Calculated properties

BEEF-vdW on rescaled rev-vdW-DF2 geometries gives Ru(10-11) with subsurface interstitial F (F areal density 1.5 nm⁻², energetically preferred site between 2.15 and 4.3 Å deep) (remark: the same calculation in rev-vdW-DF2 missed its lab check on pure metals; metastable, as a structure with a displaced host atom lies lower) a ΔE<sub>abs</sub> = E(host + F) + ½ E(H<sub>2</sub>, gas) − E(host) − E(HF, gas) of 5.64 eV and an energy relative to adsorbed F of 6.17 eV.

RPBE on rescaled rev-vdW-DF2 geometries gives Cl at a subsurface interstitial site of the N-terminated ε-phase TaN(10-11) surface (Cl areal density 1.2 nm⁻², energetically preferred site between 2.15 and 4.3 Å deep) (remark: the same calculation in rev-vdW-DF2 missed its lab check on pure metals; metastable, as a structure with a displaced host atom lies lower) a ΔE<sub>abs</sub> = E(host + Cl) + ½ E(H<sub>2</sub>, gas) − E(host) − E(HCl, gas) of 7.80 eV and an energy relative to adsorbed Cl of 9.83 eV.

r²SCAN+rVV10 on rescaled rev-vdW-DF2 geometries gives subsurface interstitial S under the ferromagnetic Co(0001) surface (2.1 S atoms/nm², most stable site 2.15 to 4.3 Å deep) (remark: the same calculation in rev-vdW-DF2 missed its lab check on pure metals; metastable, as a structure with a displaced host atom lies lower) a sulfur absorption energy from H<sub>2</sub>S gas with release of H<sub>2</sub> gas (positive = endothermic) of 2.68 eV and an energy relative to adsorbed S of 4.66 eV.

r²SCAN+rVV10 on rescaled rev-vdW-DF2 geometries gives an interstitial F atom beneath the ScSi(010) surface with Sc termination (axes c < a < b, 1.7×10¹⁴ F atoms/cm², most stable site 2.15–4.3 Å deep) (remark: the same calculation in rev-vdW-DF2 missed its lab check on pure metals) a ΔE<sub>abs</sub> = E(host + F) + ½ E(H<sub>2</sub>, gas) − E(host) − E(HF, gas) of -0.84 eV and an energy relative to adsorbed F of 1.61 eV.

RPBE on rescaled rev-vdW-DF2 geometries gives subsurface S interstitial at the Si-terminated (112) surface of tetragonal WSi<sub>2</sub> (S coverage of 1.2 atoms/nm², most favorable site at most 2.15 Å beneath the surface) (remark: the same calculation in rev-vdW-DF2 missed its lab check on pure metals; metastable, as a structure with a displaced host atom lies over 1 eV lower) a sulfur absorption energy from H<sub>2</sub>S gas with release of H<sub>2</sub> gas (positive = endothermic) of 4.40 eV and an energy relative to adsorbed S of 5.32 eV.

r²SCAN+rVV10 on rescaled rev-vdW-DF2 geometries gives Cl absorbed interstitially beneath the Si-terminated (10-11) surface of hexagonal MoSi<sub>2</sub> (Cl areal density 1.4 nm⁻², energetically preferred site between 2.15 and 4.3 Å deep) (remark: the same calculation in rev-vdW-DF2 missed its lab check on pure metals; metastable, as a structure with a displaced host atom lies over 1 eV lower) a ΔE<sub>abs</sub> = E(host + Cl) + ½ E(H<sub>2</sub>, gas) − E(host) − E(HCl, gas) of 8.34 eV and an energy relative to adsorbed Cl of 9.72 eV.

rev-vdW-DF2 gives subsurface interstitial Cl under the Rh(111) surface (1.8 Cl atoms/nm², most stable site 2.15 to 4.3 Å deep) (remark: this method missed its lab check on pure metals; metastable, as a structure with a displaced host atom lies over 1 eV lower) a ΔE<sub>abs</sub> = E(host + Cl) + ½ E(H<sub>2</sub>, gas) − E(host) − E(HCl, gas) of 6.10 eV and an energy relative to adsorbed Cl of 7.45 eV.

r²SCAN+rVV10 on rescaled rev-vdW-DF2 geometries predicts that subsurface interstitial B under the stepped Ir(211) surface (1.4 B atoms/nm², most stable site up to 2.15 Å deep) (remark: the same calculation in rev-vdW-DF2 missed its lab check on pure metals) has an absorption energy of B relative to BH<sub>3</sub>(g) − 3/2 H<sub>2</sub>(g) (negative = exothermic) of -1.01 eV and an energy relative to adsorbed B of 1.27 eV.